DFT results

| Crystal | Space group | Case | Functional | Volume per atom [Å^3/atom] |
|---|---|---|---|---|
| Sc2TiInO6 | R3 | at 4 GPa | PET-OMat-S (machine-learned potential) | 12 |
| NbWPtCu | Pmm2 | at 4 GPa | MACE-MPA-0 (machine-learned potential) | 15 |